Calculated properties

Formula & Space group & Theory & Result \\
\hline
GaIn$_5$La$_6$ & Cmmm & DFT (r2SCAN) & mean atomic volume 30.3 Å³ per atom \\
K$_3$RbCs$_4$Br$_8$ & R$\bar{3}$m & r²SCAN+rVV10 & formation enthalpy -1.99 eV/atom \\
In$_2$Ag$_5$F$_{12}$ & C2/m & DFT (r2SCAN) & first-neighbor distance r(Ag–F) 2.10 Å; first-neighbor distance r(In–F) 2.10 Å \\
CrBeCsS$_3$ & Cmcm & hybrid DFT (HSE06) & calculated energy band gap 2.40 eV \\
MnNiSe$_2$ & P4/mmm & r²SCAN+rVV10 & unsigned quadrupole coupling constant (QCC) of Mn 1.78 MHz; highest zero-field quadrupole resonance frequency of the Mn nuclei 0.533 MHz \\
FeCo14Ir & Amm2 & DFT (r2SCAN) & mean atomic volume 11.1 Å³ per atom \\
YZn11Al & C2/m & DFT (r2SCAN) & C11 144 GPa; C12 54.8 GPa; C13 60.1 GPa; C22 171 GPa; C23 65.8 GPa; C33 170 GPa \\
C$_{16}$H$_{24}$Mn$_2$N$_2$O$_{10}$ & P$\bar{1}$ & r²SCAN+rVV10 & mean atomic volume 8.8 Å³ per atom \\
HoErO2(CN2) & P3m1 & DFT (r2SCAN) & electron DOS effective mass 0.72 m0; effective DOS N$_c$ (T = 300 K) 1.5e+19 cm^-3; energy separation to the next conduction band 1.21 eV; hole eff. mass 2.9 m0; m*$_{DOS}$,h 7.9 m0; N$_V$ (300 K) 5.6e+20 cm^-3 \\
La2CuSnO6 & P21/m & DFT (r2SCAN) & energy above hull (E$_{hull}$) 19 meV atom⁻¹; crystal binding energy relative to isolated atoms 5.82 eV/atom; crystal density 7.07 g/cm3; formation energy with SOC -2.610 eV/atom \\
mawsonite (SnFe$_2$Cu$_6$S$_8$) & - & DFT (r2SCAN) & N$_V$ (300 K) 3.1e+19 cm^-3; energy offset ΔE to the next same-spin valence band 0.32 eV; energy separation between the spin-up and spin-down valence-band maxima 0.14 eV \\
SnCdTl$_2$Cl$_6$ & R$\bar{3}$ & hybrid DFT (HSE06) & calculated minimum direct band gap 3.66 eV; calculated band gap including spin-orbit coupling 3.07 eV; calculated min. direct gap (incl. SOC) 3.62 eV \\